First-principles data

RPBE ΔSCF on r²SCAN+rVV10 geometries predicts that a Si atom (bonded to H and 2 N, and to O and Ru of the surface) of intact adsorbed SiH2(NMe2)2 on Ru(0001), with a quarter layer of O in hcp hollows (2×2) (coverage 0.99 per nm²) (remark: not checked against measurements; at best metastable, as a reacted form is lower; a bond of the surface opens) has a core-level Si 2p3/2 binding-energy shift (relative to Si bonded to 2 H and 2 N in gaseous SiH2(NMe2)2, after adding the adsorbate-free surface's work function) of -0.80 eV. RPBE ΔSCF on r²SCAN+rVV10 geometries gives a Si atom (in C4H13N2Si; bonded to H and 2 N, and to Ti of the surface) of the adsorbed product of the step SiH(NMe2)3 → SiH(NMe2)2* + NMe2* on clean TiN(100) surface (adsorption density 0.86 nm⁻²) (remark: not checked against measurements; the program warned about the relaxation's electronic state; the product may have lower forms; the hole is probably overscreened in this small cell) a core-level Si 2p3/2 binding-energy shift (relative to Si bonded to H and 3 N in gaseous SiH(NMe2)3, after adding the adsorbate-free surface's work function) of -3.20 eV. r²SCAN ΔSCF on r²SCAN+rVV10 geometries gives a Si atom (bonded to 4 O, and to N of the surface) of intact adsorbed Si(OEt)4 on clean β-Si3N4(0001) slab (adsorption density 0.67 nm⁻²) (remark: not checked against measurements; the surface is metastable, as it has a lower form; partly dissociated, with a bond stretched by over 18%) a core-level Si 2p3/2 binding-energy shift (relative to Si bonded to 4 O in gaseous Si(OEt)4) of 1.13 eV, an initial-state part of the Si 2p3/2 shift (relative to Si bonded to 4 O in gaseous Si(OEt)4) of 2.50 eV and a final-state (screening) part of the Si 2p3/2 shift (relative to Si bonded to 4 O in gaseous Si(OEt)4) of -1.37 eV. PBEsol ΔSCF on r²SCAN+rVV10 geometries predicts that a Si atom (in Cl5Si2; bonded to 3 Cl and Si) of the adsorbed product of the step S-H* + Si2Cl6 → S-Si(SiCl3)Cl2* + HCl (SiCl3 = trichlorosilyl) on zinc-blende ZnS(110) with mixed molecular and dissociated H2S, one per top Zn, one third as SH and H (adsorption density 0.82 nm⁻²) (remark: not checked against measurements; the surface is metastable, as it has a lower form; the product may have lower forms) has a Si 2p3/2 binding energy shift relative to Si bonded to 3 Cl and Si in gas-phase Si2Cl6 of -1.49 eV. HSE06 ΔSCF on r²SCAN+rVV10 geometries predicts that a Si atom (bonded to 2 H and 2 N, and to O of the surface) of intact adsorbed SiH2(NEt2)2 on bare MgO(100) (coverage 0.57 per nm²) (remark: not checked against measurements) has a Si 2p3/2 core-level binding-energy shift relative to Si bonded to 2 H and 2 N in gaseous SiH2(NEt2)2 of -0.82 eV. HSE06 ΔSCF on r²SCAN+rVV10 geometries gives a Si atom (in C6H15O3Si; bonded to 3 O, and to O of the surface) of reacted Si(OEt)4 (split into C6H15O3Si (on Hf and O) and C2H5O (on Hf)) on fluorinated monoclinic HfO2(001), with 7.6 bridging F per nm² (coverage 0.95 per nm²) (remark: not checked against measurements; one of several forms of this termination; the surface is metastable, as it has a lower form; other products may be lower) a core-level Si 2p3/2 binding-energy shift (relative to Si bonded to 4 O in gaseous Si(OEt)4) of 0.94 eV. PBEsol ΔSCF on r²SCAN+rVV10 geometries predicts that a Si atom (bonded to 2 F, and to O of the surface) of intact adsorbed SiF2 on bare α-Al2O3(0001) (coverage 0.73 per nm²) (remark: not checked against measurements; partly dissociated, with a bond stretched by over 18%; at best metastable, as a reacted form is lower) has a Si 2p3/2 binding energy shift relative to Si bonded to 2 F in gas-phase SiF2 of -2.82 eV. PBEsol ΔSCF on r²SCAN+rVV10 geometries gives a Si atom (in Cl4Si2; bonded to 2 Cl and Si, and to N of the surface; one of 2 alike) of reacted Si2Cl6 (split into Cl4Si2 (on Ga and N) and 2 × Cl (on Ga)) on clean GaN(10-10) surface (adsorption density 1.01 nm⁻²) (remark: not checked against measurements; other products may be lower) a Si 2p3/2 binding energy shift relative to Si bonded to 3 Cl and Si in gas-phase Si2Cl6 of -1.66 eV.